Relaxed structures from a DFT study of interstitial Co at the perfect screw dislocation in Si (Fd-3m)

They can include metastable forms and reference structures, such as a clean host or a free molecule. Learned potentials proposed many of the starting structures, and made any amorphous part.

The defect in the dipole's cell (CoSi576, charge -1), relaxed in r2SCAN:
577
Lattice="20.3435 -18.8596 1.9249 19.8426 18.8596 -1.9245 0 0 15.3992" pbc="T T T"
Si 28.892 9.81 -0.973
Si 13.283 8.968 -0.684
Si 26.663 9.055 -0.747
Si 13.28 6.611 -0.623
Si 24.411 13.01 -0.583
Si 17.768 5.877 -0.458
Si 24.46 5.917 -0.539
Si 19.987 6.682 -0.451
Si 19.976 9.039 -0.492
Si 15.504 9.772 -0.546
Si 22.198 9.843 -0.539
Si 15.501 12.13 -0.51
Si 22.188 12.202 -0.486
Si 17.719 12.935 -0.439
Si 17.802 3.522 -0.319
Si 17.696 15.291 -0.307
Si 19.908 16.106 -0.29
Si 13.569 -0.453 0.048
Si 15.734 0.364 -0.029
Si 39.048 0.387 0.004
Si 19.842 18.459 -0.047
Si 26.737 -0.402 0.077
Si 32.496 0.34 0.052
Si 5.593 0.442 0.078
Si 24.643 -3.514 0.405
Si 13.503 -2.812 0.356
Si 5.482 2.786 0.355
Si 34.42 3.467 0.356
Si 32.141 2.667 0.461
Si 11.318 -3.703 0.639
Si 26.863 -2.718 0.572
Si 7.716 3.507 0.608
Si 11.305 -6.022 0.71
Si 28.782 0.585 0.655
Si 7.709 5.881 0.705
Si 29.991 6.616 0.793
Si 29.142 -9.037 0.927
Si 29.146 -6.674 0.856
Si 30.012 8.985 0.893
Si 9.054 -6.691 1.033
Si 27.854 3.465 0.994
Si 9.926 9.01 0.98
Si 27.77 5.836 1.1
Si 9.925 6.648 1.055
Si 31.379 -5.959 1.227
Si 12.168 9.735 1.214
Si 25.548 9.848 1.217
Si 31.371 -3.608 1.332
Si 14.412 5.845 1.35
Si 25.544 12.212 1.289
Si 6.761 -2.664 1.373
Si 12.208 2.678 1.351
Si 16.636 6.645 1.443
Si 23.333 6.7 1.393
Si 16.627 9.001 1.396
Si 23.322 9.059 1.365
Si 18.848 9.806 1.433
Si 14.387 12.903 1.412
Si 4.541 -3.486 1.495
Si 25.622 2.776 1.536
Si 14.43 3.487 1.494
Si 21.111 5.903 1.479
Si 18.837 12.162 1.479
Si 21.055 12.968 1.463
Si 33.587 -2.804 1.559
Si 10.285 -0.549 1.601
Si 18.927 2.736 1.638
Si 21.143 3.545 1.609
Si 21.025 15.323 1.606
Si 33.587 -0.457 1.925
Si 23.334 -0.392 1.927
Si 2.19 0.418 1.903
Si 12.404 0.354 1.882
Si 18.986 0.385 1.9
Si 25.499 0.419 1.861
Si 16.78 -0.433 1.952
Si 6.673 -0.339 2.025
Si 35.771 0.363 1.957
Si 19.141 -16.12 2.172
Si 21.356 -15.306 2.196
Si 21.274 -3.545 2.213
Si 16.828 -2.787 2.184
Si 35.607 2.711 2.229
Si 21.34 -12.951 2.326
Si 19.082 -6.706 2.336
Si 21.299 -5.899 2.35
Si 14.616 -3.594 2.286
Si 23.484 -2.732 2.262
Si 4.355 3.575 2.281
Si 14.632 -13.032 2.443
Si 16.86 -12.228 2.36
Si 23.56 -12.149 2.405
Si 16.863 -9.869 2.414
Si 23.561 -9.791 2.44
Si 19.085 -9.063 2.376
Si 14.624 -5.952 2.413
Si 25.788 -6.629 2.521
Si 10.153 -2.774 2.506
Si 31.098 3.478 2.548
Si 12.399 -9.11 2.605
Si 25.782 -8.985 2.581
Si 12.41 -6.757 2.619
Si 28.037 -3.496 2.607
Si 28.026 -5.863 2.719
Si 8.814 2.867 2.656
Si 31.128 5.842 2.667
Si 8.708 0.561 2.93
Si 28.891 9.809 2.87
Si 7.933 -5.868 3.024
Si 11.061 5.846 3.049
Si 32.523 -6.783 3.144
Si 7.945 -3.499 3.148
Si 28.712 0.6 3.065
Si 28.834 2.916 3.052
Si 26.673 6.671 3.073
Si 26.665 9.038 3.1
Si 30.247 -2.773 3.235
Si 11.064 3.48 3.186
Si 13.29 6.622 3.242
Si 13.285 8.98 3.184
Si 24.446 5.918 3.313
Si 15.509 9.774 3.31
Si 22.195 9.836 3.306
Si 15.502 12.131 3.347
Si 24.407 13.001 3.253
Si 24.468 3.563 3.44
Si 17.761 5.869 3.391
Si 19.982 6.675 3.394
Si 19.973 9.032 3.355
Si 22.187 12.194 3.36
Si 17.72 12.937 3.417
Si 34.714 -3.601 3.469
Si 3.391 -2.716 3.479
Si 15.571 2.699 3.477
Si 17.789 3.512 3.527
Si 36.925 -2.786 3.564
Si 22.252 2.766 3.557
Si 17.692 15.294 3.551
Si 19.903 16.108 3.568
Si 3.236 -0.376 3.818
Si 36.915 -0.432 3.822
Si 26.688 -0.348 3.797
Si 15.607 0.355 3.829
Si 22.267 0.415 3.825
Si 19.844 18.458 3.845
Si 13.382 -0.461 3.929
Si 20.085 -0.405 3.856
Si 5.403 0.437 3.896
Si 32.502 0.364 3.894
Si 39.106 0.387 3.852
Si 22.486 -16.092 4.094
Si 17.995 -15.343 4.12
Si 17.946 -3.573 4.125
Si 20.154 -2.757 4.105
Si 13.489 -2.806 4.204
Si 30.386 -0.557 4.18
Si 5.469 2.796 4.207
Si 34.508 3.489 4.233
Si 17.995 -12.988 4.264
Si 24.683 -12.932 4.333
Si 20.217 -12.182 4.26
Si 20.212 -9.826 4.303
Si 22.435 -9.022 4.349
Si 15.749 -6.731 4.326
Si 22.43 -6.664 4.301
Si 17.966 -5.928 4.254
Si 24.625 -3.496 4.253
Si 13.518 -12.249 4.417
Si 15.746 -9.088 4.355
Si 24.651 -5.856 4.401
Si 26.84 -2.675 4.385
Si 32.285 2.692 4.363
Si 26.907 -12.152 4.507
Si 13.528 -9.896 4.486
Si 26.908 -9.797 4.523
Si 11.262 -5.908 4.542
Si 11.257 -3.532 4.451
Si 7.656 3.684 4.494
Si 7.669 6.003 4.571
Si 29.147 -6.691 4.704
Si 30.007 6.657 4.661
Si 30.014 9.017 4.746
Si 29.139 -9.048 4.774
Si 9.93 9.022 4.83
Si 9.048 -6.683 4.884
Si 9.922 6.664 4.9
Si 31.399 -6.024 5.034
Si 27.773 5.936 5.002
Si 31.404 -3.702 5.108
Si 27.766 3.587 5.074
Si 12.16 9.772 5.078
Si 25.537 9.86 5.052
Si 25.532 12.217 5.134
Si 6.771 -2.695 5.193
Si 12.222 2.648 5.232
Si 14.416 5.826 5.205
Si 23.321 6.706 5.242
Si 16.631 8.996 5.248
Si 23.317 9.063 5.215
Si 4.548 -3.502 5.333
Si 21.103 5.906 5.329
Si 16.639 6.636 5.297
Si 18.854 9.802 5.285
Si 18.845 12.16 5.329
Si 14.38 12.914 5.265
Si 21.065 12.969 5.313
Si 33.591 -2.812 5.393
Si 25.561 2.798 5.387
Si 14.445 3.465 5.356
Si 8.69 0.531 5.452
Si 18.915 2.738 5.488
Si 21.127 3.551 5.462
Si 21.037 15.327 5.454
Si 33.655 -0.454 5.726
Si 6.569 -0.372 5.73
Si 18.964 0.386 5.735
Si 25.586 0.447 5.686
Si 16.776 -0.434 5.76
Si 23.393 -0.373 5.771
Si 2.202 0.417 5.81
Si 35.824 0.361 5.781
Si 12.305 0.322 5.878
Si 19.146 -16.122 6.009
Si 21.362 -15.313 6.037
Si 16.823 -2.785 6.026
Si 14.613 -3.594 6.132
Si 21.277 -3.534 6.066
Si 23.487 -2.716 6.117
Si 35.67 2.705 6.089
Si 4.351 3.575 6.136
Si 21.347 -12.957 6.173
Si 16.874 -12.213 6.214
Si 19.092 -9.053 6.228
Si 19.086 -6.697 6.19
Si 21.304 -5.89 6.202
Si 14.651 -13.014 6.305
Si 23.567 -12.156 6.255
Si 16.871 -9.856 6.266
Si 23.56 -9.8 6.288
Si 14.628 -5.949 6.255
Si 12.402 -9.089 6.43
Si 25.788 -9.018 6.424
Si 12.405 -6.732 6.422
Si 25.781 -6.657 6.363
Si 27.998 -3.511 6.417
Si 8.822 2.754 6.362
Si 31.12 3.488 6.395
Si 10.164 -2.884 6.498
Si 31.13 5.856 6.524
Si 28.007 -5.875 6.555
Si 30.362 -0.586 6.66
Si 28.889 9.822 6.726
Si 10.269 -0.578 6.778
Si 7.918 -5.868 6.878
Si 30.242 -2.89 6.949
Si 11.044 5.844 6.891
Si 26.64 6.763 6.932
Si 32.502 -6.733 7.018
Si 7.916 -3.501 7.023
Si 28.886 2.814 6.97
Si 11.032 3.476 7.007
Si 13.284 8.967 7.022
Si 26.648 9.101 6.951
Si 13.282 6.61 7.082
Si 24.414 13.006 7.111
Si 17.773 5.875 7.247
Si 24.436 5.939 7.165
Si 19.98 9.036 7.211
Si 15.505 9.773 7.156
Si 22.203 9.839 7.162
Si 15.501 12.132 7.193
Si 22.192 12.199 7.215
Si 34.7 -3.59 7.319
Si 3.411 -2.718 7.321
Si 15.598 2.705 7.345
Si 24.449 3.585 7.309
Si 19.993 6.679 7.254
Si 17.72 12.934 7.262
Si 36.912 -2.783 7.421
Si 22.241 2.774 7.411
Si 17.813 3.521 7.394
Si 17.694 15.291 7.396
Si 19.906 16.106 7.412
Si 32.384 0.32 7.594
Si 3.371 -0.375 7.684
Si 20.064 -0.4 7.698
Si 26.605 -0.375 7.675
Si 36.864 -0.433 7.696
Si 15.741 0.363 7.679
Si 22.26 0.421 7.655
Si 39.055 0.386 7.715
Si 19.838 18.457 7.664
Si 13.574 -0.451 7.751
Si 5.595 0.442 7.78
Si 28.705 0.594 7.797
Si 22.479 -16.089 7.954
Si 18.036 -15.338 7.973
Si 17.941 -3.563 7.975
Si 20.151 -2.751 7.956
Si 18.008 -12.984 8.112
Si 20.226 -12.179 8.106
Si 22.432 -6.663 8.15
Si 17.963 -5.92 8.105
Si 24.63 -3.504 8.098
Si 13.505 -2.81 8.057
Si 5.48 2.787 8.055
Si 34.521 3.474 8.063
Si 24.685 -12.93 8.192
Si 20.218 -9.824 8.151
Si 15.748 -9.08 8.206
Si 22.439 -9.02 8.197
Si 15.744 -6.724 8.178
Si 24.654 -5.862 8.245
Si 26.846 -2.691 8.233
Si 32.303 2.657 8.175
Si 13.52 -12.227 8.268
Si 13.52 -9.863 8.334
Si 11.32 -3.699 8.338
Si 7.715 3.509 8.307
Si 26.902 -12.13 8.406
Si 26.905 -9.78 8.4
Si 11.306 -6.017 8.409
Si 7.709 5.884 8.404
Si 29.141 -6.676 8.547
Si 30.018 6.679 8.517
Si 29.142 -9.039 8.624
Si 30.022 9.036 8.601
Si 9.054 -6.681 8.732
Si 9.925 9.015 8.678
Si 27.76 6.034 8.826
Si 9.925 6.652 8.754
Si 31.358 -5.912 8.895
Si 27.761 3.721 8.869
Si 12.159 9.764 8.904
Si 25.544 9.867 8.928
Si 31.34 -3.541 8.983
Si 25.542 12.226 8.993
Si 6.763 -2.665 9.07
Si 12.209 2.679 9.053
Si 14.414 5.844 9.052
Si 16.637 6.645 9.145
Si 23.335 6.705 9.112
Si 16.629 9.002 9.096
Si 23.324 9.065 9.075
Si 18.85 9.805 9.135
Si 14.375 12.917 9.106
Si 4.544 -3.489 9.192
Si 33.569 -2.799 9.246
Si 25.591 2.811 9.227
Si 14.432 3.486 9.198
Si 21.117 5.904 9.19
Si 18.838 12.161 9.179
Si 21.057 12.967 9.164
Si 10.287 -0.548 9.3
Si 21.168 3.549 9.345
Si 21.026 15.322 9.305
Si 18.947 2.74 9.359
Si 33.461 -0.454 9.544
Si 25.499 0.449 9.542
Si 23.336 -0.371 9.625
Si 2.188 0.417 9.609
Si 12.406 0.355 9.584
Si 18.995 0.389 9.625
Si 35.688 0.361 9.623
Si 16.788 -0.428 9.665
Si 6.676 -0.34 9.724
Si 19.152 -16.12 9.873
Si 21.363 -15.305 9.896
Si 21.282 -3.534 9.914
Si 16.835 -2.781 9.889
Si 35.644 2.709 9.947
Si 21.342 -12.95 10.027
Si 19.089 -6.697 10.036
Si 14.622 -3.585 9.988
Si 23.492 -2.714 9.963
Si 4.355 3.575 9.982
Si 14.654 -13.021 10.144
Si 16.877 -12.218 10.06
Si 23.561 -12.148 10.105
Si 16.873 -9.859 10.114
Si 23.561 -9.79 10.14
Si 19.094 -9.054 10.076
Si 14.632 -5.94 10.114
Si 21.307 -5.889 10.051
Si 25.784 -6.628 10.218
Si 10.155 -2.771 10.207
Si 28.744 0.664 10.213
Si 31.173 3.488 10.199
Si 12.414 -9.085 10.308
Si 25.781 -8.983 10.28
Si 12.417 -6.737 10.32
Si 28.013 -3.499 10.277
Si 28.02 -5.866 10.407
Si 8.812 2.868 10.354
Si 31.155 5.856 10.367
Si 8.71 0.561 10.629
Si 28.896 9.836 10.582
Si 7.934 -5.861 10.725
Si 28.921 2.939 10.707
Si 11.059 5.85 10.747
Si 32.502 -6.742 10.827
Si 7.946 -3.494 10.848
Si 26.675 6.735 10.824
Si 26.665 9.086 10.823
Si 30.213 -2.772 10.908
Si 11.062 3.483 10.884
Si 13.286 6.633 10.935
Si 13.279 8.994 10.873
Si 24.466 5.927 11.031
Si 15.505 9.782 11.005
Si 22.195 9.838 11.013
Si 15.495 12.139 11.04
Si 24.408 13.002 10.961
Si 17.763 5.87 11.093
Si 19.984 6.677 11.101
Si 19.974 9.034 11.058
Si 22.187 12.196 11.063
Si 17.715 12.942 11.112
Si 34.7 -3.585 11.164
Si 3.393 -2.72 11.178
Si 15.574 2.699 11.18
Si 17.793 3.514 11.234
Si 24.567 3.573 11.21
Si 17.686 15.299 11.246
Si 36.913 -2.781 11.26
Si 22.325 2.775 11.293
Si 19.899 16.109 11.264
Si 26.82 -0.3 11.386
Si 30.258 -0.461 11.48
Si 3.239 -0.378 11.519
Si 36.846 -0.428 11.506
Si 15.608 0.358 11.535
Si 39.06 0.385 11.544
Si 19.826 18.46 11.53
Si 13.382 -0.457 11.632
Si 20.129 -0.392 11.573
Si 5.405 0.437 11.595
Si 22.329 0.424 11.559
Si 32.443 0.381 11.583
Si 22.486 -16.093 11.798
Si 18.021 -15.344 11.828
Si 17.959 -3.563 11.828
Si 20.172 -2.746 11.811
Si 13.492 -2.801 11.906
Si 5.469 2.796 11.907
Si 34.507 3.493 11.926
Si 18.001 -12.987 11.966
Si 24.684 -12.93 12.033
Si 20.222 -12.178 11.961
Si 20.219 -9.819 12.004
Si 22.442 -9.012 12.05
Si 15.758 -6.721 12.026
Si 22.442 -6.651 12.001
Si 17.976 -5.919 11.955
Si 24.652 -3.469 11.95
Si 13.538 -12.234 12.113
Si 15.757 -9.078 12.055
Si 24.666 -5.837 12.1
Si 26.874 -2.635 12.065
Si 32.279 2.716 12.073
Si 26.908 -12.149 12.207
Si 13.54 -9.882 12.186
Si 26.91 -9.793 12.222
Si 11.267 -5.897 12.246
Si 11.259 -3.523 12.153
Si 7.656 3.686 12.194
Si 7.669 6.005 12.27
Si 29.144 -6.679 12.4
Si 30.032 6.675 12.36
Si 30.029 9.029 12.443
Si 29.14 -9.039 12.471
Si 9.928 9.029 12.528
Si 9.051 -6.663 12.589
Si 9.922 6.669 12.598
Si 31.387 -5.983 12.727
Si 27.821 5.896 12.682
Si 31.4 -3.648 12.8
Si 12.158 9.781 12.769
Si 25.538 9.866 12.778
Si 25.532 12.221 12.847
Si 6.771 -2.695 12.894
Si 12.216 2.649 12.929
Si 28.077 3.555 12.887
Si 14.412 5.831 12.898
Si 16.627 9 12.943
Si 23.319 9.062 12.92
Si 4.548 -3.502 13.035
Si 14.438 3.469 13.049
Si 21.11 5.906 13.032
Si 16.634 6.641 12.994
Si 23.329 6.704 12.954
Si 18.85 9.806 12.982
Si 18.841 12.164 13.025
Si 14.378 12.918 12.963
Si 21.061 12.973 13.012
Si 33.588 -2.799 13.098
Si 8.69 0.532 13.151
Si 18.929 2.739 13.188
Si 25.774 2.803 13.153
Si 21.148 3.551 13.168
Si 21.035 15.33 13.15
Si 33.57 -0.45 13.447
Si 6.57 -0.371 13.429
Si 18.978 0.387 13.437
Si 25.796 0.452 13.401
Si 16.787 -0.431 13.46
Si 23.536 -0.352 13.48
Si 2.191 0.415 13.502
Si 35.759 0.36 13.48
Si 29.669 0.635 13.529
Si 12.3 0.324 13.577
Si 19.145 -16.124 13.722
Si 21.362 -15.315 13.744
Si 16.828 -2.782 13.726
Si 14.618 -3.591 13.832
Si 21.304 -3.52 13.768
Si 23.523 -2.7 13.824
Si 35.63 2.705 13.8
Si 4.351 3.573 13.837
Si 21.345 -12.959 13.876
Si 16.875 -12.211 13.914
Si 19.096 -9.048 13.929
Si 19.096 -6.69 13.89
Si 21.317 -5.879 13.903
Si 14.654 -13.013 14.005
Si 23.566 -12.156 13.955
Si 16.874 -9.854 13.967
Si 23.562 -9.799 13.989
Si 14.633 -5.944 13.955
Si 30.878 3.371 14.015
Si 12.411 -9.08 14.129
Si 25.79 -9.016 14.124
Si 12.412 -6.725 14.122
Si 25.786 -6.653 14.064
Si 28.008 -3.501 14.131
Si 8.822 2.755 14.061
Si 10.163 -2.882 14.2
Si 31.106 5.766 14.203
Si 28.011 -5.868 14.255
Si 10.266 -0.577 14.479
Si 7.918 -5.863 14.585
Co 28.922 2.399 14.575
Si 11.043 5.846 14.589
Si 26.679 6.703 14.633
Si 32.498 -6.722 14.709
Si 7.915 -3.498 14.727
Si 30.267 -2.974 14.709
Si 11.031 3.478 14.706
Si 34.702 -3.587 15.021
Si 3.41 -2.717 15.021
Si 15.589 2.706 15.034
Si 24.505 3.558 15.006
Si 36.913 -2.78 15.118
Si 22.278 2.767 15.103
Si 30.473 -0.728 15.172
Si 22.31 0.413 15.337
Si 3.367 -0.374 15.376
Si 20.097 -0.4 15.387
Si 36.855 -0.429 15.379
Si 22.48 -16.091 15.657
Si 18.009 -15.345 15.68
Si 17.945 -3.566 15.672
Si 20.158 -2.752 15.652
Si 17.998 -12.99 15.814
Si 20.219 -12.184 15.807
Si 17.961 -5.924 15.803
Si 24.685 -12.931 15.892
Si 20.215 -9.828 15.852
Si 15.738 -9.093 15.906
Si 22.437 -9.024 15.897
Si 15.741 -6.732 15.877
Si 22.433 -6.668 15.851
Si 24.655 -5.87 15.947
Si 13.49 -12.26 15.962
Si 13.508 -9.888 16.032
Si 26.902 -12.131 16.106
Si 26.906 -9.781 16.1
